Ga-Zn-O in the amorphous phase (Ga:Zn at. ratio 5:1), O atom (bonded to 2 Ga and 1 Zn; 2.73 Å from the defect) at interstitial H (charge +1; as a hydroxyl; nearest metals Ga at 2.3 Å, Zn at 2.3 Å, Ga at 2.6 Å, Ga at 2.7 Å and Ga at 2.8 Å) / LAK on r2SCAN geometries (remark: such values missed their lab check; a learned potential made the glass; includes a lasting rearrangement of the glass) / ¹⁷O quadrupole coupling constant (C_Q): -2.89 MHz
Ga-Zn-O in the amorphous phase (Ga:Zn at. ratio 2:1), O atom (bonded to 2 Ga and 1 Zn; 3.09 Å from the defect) at an O vacancy (charge +2; the missing O was bonded to 2 Ga and 2 Zn; nearest metals Ga at 2.1 Å, Zn at 2.2 Å, Ga at 2.4 Å, Ga at 3.5 Å and Zn at 3.5 Å) / DFT (r2SCAN) (remark: such values missed their lab check; a learned potential made the glass; includes a lasting rearrangement of the glass; the sign means little, as η is near 1) / ¹⁷O quadrupole coupling constant (C_Q): -4.75 MHz / electric-field-gradient (EFG) asymmetry η: 0.95